Calculated properties

When the reaction [C6H6N]* + Ru(cymene)(chd) → [C6H6N]Ru(cymene)* + chd (Ru(cymene)(chd) = (1,3-cyclohexadiene)(p-cymene)ruthenium) at a full inhibitor layer of aniline (bound by aniline → C6H6N* + ½ H2; 4.5 per nm²), less one molecule per cell, on clean (100) surface of TiN (supercell area 1.78 nm², p_gas = 10 Pa) is calculated with transition-state theory on rev-vdW-DF2//r2SCAN+rVV10 (remark: not checked against measurements; a spectator ligand has slipped on or left its metal; an unconfirmed saddle; with estimated vibrations), the log10 of the reactive sticking coefficient at 250 °C is -25.9.
When the reaction MoCl5 → MoCl4* + Cl* on O-precovered W(110) (θ = 0.5 ML, threefold hollows, 2×1 structure) (supercell area 1.13 nm², p_gas = 10 Pa) is calculated with transition-state theory on optB88-vdW//r2SCAN+rVV10 (remark: r2SCAN+rVV10 missed its lab check on sticking probabilities; an upper limit; no saddle was found), the log10 of the reactive sticking coefficient at 250 °C is 0.0.